Simulation summary

[vdW-DF3-opt1] Al3NiY3Zn2 [P-62m, #189], +2% uniaxial strain along [0001] (remark: doubtful): energy relative to the unstrained cell = 0.507 meV/atom
[DFT-HSE06] GeNb2Sn3 [Fdd2, #43]: volume = 21 Å³ per atom
[DFT-r2SCAN] Al4CuIr5 [P4/mmm, #123]: volume = 13 Å³ per atom
[HSEsol] AlFe4GaLa4 [C2, #5]: calculated band gap = 0.0 eV
[DFT-PBEsol] CoIr2PtSi4 [Pm, #6]: density of states within about 0.2 eV of the Fermi level = 0.253 states/eV per atom
[vdW-DF2] CdH2F4 [Fddd]: electron effective mass = 0.49 electron masses
[DFT-r2SCAN] O2S [Aea2, #41]: calculated smallest direct gap = 3.578 eV
[DFT-r2SCAN] LaPtGaSi [Cmcm]: density of states within about 0.2 eV of the Fermi level = 0.404 states/eV per atom, shear modulus (Hill average) = 57.51 GPa, Young's modulus (Hill average) = 146.7 GPa, Poisson's ratio (Hill average) = 0.276, longitudinal speed of sound in a polycrystal = 4.616 km/s, transverse speed of sound in a polycrystal = 2.568 km/s